## the reaction CH2NH* → CH2* + NH* on Co/Si-terminated CoSi2(110)
rev-vdW-DF2 results
remark: not checked against measurements
reaction energy at infinite separation of the adsorbed species: -0.76 eV

## dissociation of adsorbed HCOOH into adsorbed HCO and OH on Ru(10-15) with 1.8 ethylbenzene (PhEt) molecules per nm² already adsorbed, 1.69 nm² cell, PhEt: ethylbenzene
optB88-vdW//rev-vdW-DF2 results
remark: not checked against measurements; an adsorbed state may be short-lived
reaction energy at infinite separation of the adsorbed species: -0.76 eV

## reaction NH2* + O* → NH* + OH* on the Hf/N-terminated HfN(100) surface
RPBE//rev-vdW-DF2 results
remark: not checked against measurements
reaction energy at infinite separation of the adsorbed species: 0.35 eV

## β-Si3N4(0001) with 6.0 × 10¹⁴ NH2/cm² and 6.0 × 10¹⁴ NH/cm², etch step (*N)2(*NH)Si(OCH3) + HCl(g) → (*N)2(*NH)SiCl + CH3OH(g) (HCl replacing OCH3), 1.50 nm² slab model
rev-vdW-DF2//r2SCAN+rVV10 results
remark: not checked against measurements
overall reaction energy (isolated reactants to isolated products): 0.05 eV
energy change on forming the adsorbed products from the separated reactants: -0.31 eV
desorption energy E_des of the volatile product: 0.36 eV